Computed values

formula, case, theory, remark, average bond length for the stretching mode [Å], Cartesian harmonic force constant k coupling the two atoms along their bond [eV/Å²], weight of the assigned motion in the band [%]
alpha-cristobalite SiO2 (101) surface carrying 4.9 × 10¹⁴ single silanols/cm², "band of the Mo-O stretch of O bonded to Mo and Si (mixed with the Si-O stretch of O bonded to Mo and Si; bend of OH bonded to Si; one mode per cell) at the reacting site after the step O-H* + MoCl5 → O-MoCl4* + HCl, 1.6 nm² cell", r2SCAN+rVV10, the product may have lower forms, 1.790, 28.7, 34